Formula, Symmetry, Functional, Mass per unit volume [g/cm³], Mean distance to the closest neighbouring atom [Å], Unit cell dimension a [Å], Average nearest-neighbor distance at the 6-coordinate Cu site [Å]
Mg₃CuO₄, Pm3̄m, r2SCAN, 4.500, 2.099, 4.198, 2.099